Calculated properties

r2SCAN+rVV10 run on CsK2VSe4 (space group I-42m, #121) finished: average Bader volume of Cs = 41.9 Å³, average Bader volume of K = 23.5 Å³, average Bader volume of V = 11.0 Å³, average Bader volume of Se = 45.7 Å³
r²SCAN run on CrPuS3 (space group Pnma) finished: average Bader volume of Cr = 9.6 Å³, average Bader volume of Pu = 19.1 Å³, average Bader volume of S = 21.5 Å³
r²SCAN run on Sr3LaAl8 (space group R3m, #160) finished: average Bader volume of Sr = 19.3 Å³, average Bader volume of La = 24.7 Å³, average Bader volume of Al = 24.4 Å³
r²SCAN run on DyZn5Al3 (space group I4/mmm, #139) finished: average Bader volume of Dy = 16.9 Å³, average Bader volume of Zn = 17.5 Å³, average Bader volume of Al = 14.4 Å³
r²SCAN run on BaCu2Ge (space group Pmmn, #59) finished: average Bader volume of Ba = 28.8 Å³, average Bader volume of Cu = 16.7 Å³, average Bader volume of Ge = 24.9 Å³
r²SCAN run on Ti6RhZn (space group Pm-3, #200) finished: average Bader volume of Ti = 13.3 Å³, average Bader volume of Rh = 26.3 Å³, average Bader volume of Zn = 21.4 Å³
r²SCAN run on Y6NSe3S2 (space group C2/m, #12) finished: average Bader volume of Y = 15.5 Å³, average Bader volume of N = 18.5 Å³, average Bader volume of Se = 31.0 Å³, average Bader volume of S = 26.3 Å³
r²SCAN run on TiPdCu (space group I4mm, #107) finished: average Bader volume of Ti = 9.8 Å³, average Bader volume of Pd = 18.7 Å³, average Bader volume of Cu = 14.2 Å³